Calculated properties

Q: What does r²SCAN give for B segregant at the N-terminated Cu(111)/WC-type TaN(0001) coincidence interface (substitutional at the most loosely packed Cu site, 0.66 nm² per solute, 4:3 supercell matching, rotation 30°, in-plane strain in TaN of -0.6% and -0.6%) (remark: not checked against measurements; an idealized interface, with no sites tried inside the TaN)?
A: The segregation energy from an interstitial site in bulk Cu (negative if bound) is 0.21 eV.

Q: What does r²SCAN give for N solute atom in the Σ7 (321)/[-111] symmetric tilt GB in face-centred cubic Cu (ground-state interstitial site, Γ = 1/0.96 atoms/nm²) (remark: this method missed its lab check)?
A: The segregation energy from an interstitial site in bulk Cu (negative if bound) is -0.58 eV.